We ran HSE06-D3(BJ) on r2SCAN+rVV10 geometries on a heterobilayer of SnSSe over ZrSe2, stacked AbC CaB, with atomic planes S, Sn, Se from the bottom up in the upper layer (registry given bottom first, anions in caps, strained to a shared lattice constant a) (remark: not checked against measurements; sensitive to the layer spacing, which this method didn't relax) and found that its relative energy with respect to AbC AbC stacking is 141.25 meV per unit cell.

When a heterobilayer of SnSSe over PtSe2, stacked AbC CaB, with atomic planes S, Sn, Se from the bottom up in the upper layer (registry given bottom first, anions in caps, strained to a shared lattice constant a) is calculated with DFT (LDA) (remark: not checked against measurements; rough, as the gap is nearly or fully closed), the relative energy with respect to AbC AbC stacking is 132.95 meV per unit cell, the distance from the top atomic plane of the lower layer to the bottom atomic plane of the upper layer is 3.649 Å and the out-of-plane potential difference (top minus bottom, in vacuum) is 343.4 mV.

When a bilayer of ZrSSe (Se-Zr-S from the bottom) on ZrSe2 in AbC CaB stacking (sites lettered from the bottom, anions in capitals, strained to a common lattice) is calculated with r2SCAN+rVV10 (remark: not checked against measurements), the relative energy with respect to AbC AbC stacking is 84.64 meV per unit cell, the distance from the top atomic plane of the lower layer to the bottom atomic plane of the upper layer is 3.702 Å and the out-of-plane potential difference (top minus bottom, in vacuum) is 93.1 mV.

When a HfS2-supported HfSSe layer (S-Hf-Se bottom to top) in the registry halfway between AbC AbC and AbC BcA (registry given bottom first, anions in caps, strained to a shared lattice constant a) is calculated with r2SCAN+rVV10 (remark: not checked against measurements), the relative energy with respect to AbC AbC stacking is 22.77 meV per unit cell, the distance from the top atomic plane of the lower layer to the bottom atomic plane of the upper layer is 3.173 Å and the out-of-plane potential difference (top minus bottom, in vacuum) is -35.1 mV.

We ran r2SCAN+rVV10 on a parallel bilayer of CdCl2 on HfSe2 with its upper layer shifted 1/6 of the cell's long diagonal from AbC CaB stacking (commensurate cell strained to a common lattice, A/B/C lettering from the lowest plane up, upper case for anions, AbC AbC at a shift of 1/3) (remark: not checked against measurements) and found that its relative energy with respect to AbC AbC stacking is 41.53 meV per unit cell, its distance from the top atomic plane of the lower layer to the bottom atomic plane of the upper layer is 3.460 Å and its out-of-plane potential difference (top minus bottom, in vacuum) is 65.1 mV.

When a heterobilayer of ZrSSe over SnS2, stacked AbC CaB, with atomic planes Se, Zr, S from the bottom up in the upper layer (registry given bottom first, anions in caps, strained to a shared lattice constant a) is calculated with rev-vdW-DF2 (remark: not checked against measurements; sensitive to the choice of valence shells), the relative energy with respect to AbC AbC stacking is 90.39 meV per unit cell and the distance from the top atomic plane of the lower layer to the bottom atomic plane of the upper layer is 3.632 Å.

We ran rev-vdW-DF2 on a parallel heterobilayer of MgBr2 on HfSe2 with AbC BcA stacking (registry given bottom first, anions in caps, strained to a shared lattice constant a) (remark: not checked against measurements; sensitive to the choice of valence shells) and found that its relative energy with respect to AbC AbC stacking is 10.97 meV per unit cell and its distance from the top atomic plane of the lower layer to the bottom atomic plane of the upper layer is 3.259 Å.

We ran DFT (LDA) on a parallel bilayer of CdI2-type PbBr2 in AbC CaB stacking (stacking listed bottom to top, anions in uppercase) (remark: not checked against measurements) and found that its relative energy with respect to AbC AbC stacking is 68.25 meV per unit cell and its distance from the top atomic plane of the lower layer to the bottom atomic plane of the upper layer is 3.642 Å.